Simulation summary

According to r2SCAN, ordered InAs$_{0.375}$Sb$_{0.625}$ [No. 21] (-1.6% uniaxial strain along [100]) has a volume of 26 Å³/atom.

At the HLE17 level, Ga7P2As4Sb [R3m] shows a theoretical band gap of 0.0 eV.